Computed values

rev-vdW-DF2 run on Ag2ZnSiS2TeSe (#8) (remark: doubtful: it includes the strain energy of another functional's geometry) finished: energy of mixing from Ag2ZnSiS2Se2 and Ag2ZnSiS2Te2 in the Fmm2 structure = -2.741 meV/atom